DFT results

Crystal; System; Functional; Remark; Average interatomic distance in the bonds that stretch [Å]
α-cristobalite SiO2(101) with 4.9 single silanols per nm²; "band of the symmetric N-C stretch of CH3 bonded to N (mixed with the N-N stretch of NH bonded to Hf and N; one mode per cell) at the reacting site after the step O-HfCl3* + Me2NNH2 → O-HfCl2(NHNMe2)* + HCl (earlier: HfCl4 binds at O-H and loses Cl as HCl), 1.6 nm² cell"; rev-vdW-DF2; the product may have lower forms; 1.475